DD-PBE0 on HSE06 geometries gives Mn on Ga's site next to O on N's site in wurtzite GaN (P63mc) (charge 0, spin 5/2, about Cs symmetry, nucleus: Ga with 4 N at 1.90 to 1.96 Å, 3.19 Å from the atom with the most spin, mean of 2 alike) a CQ(⁶⁹Ga) of -11.2 MHz and a ∫(ρ↑ − ρ↓) dV over the atom's Voronoi cell of 0.011 electrons.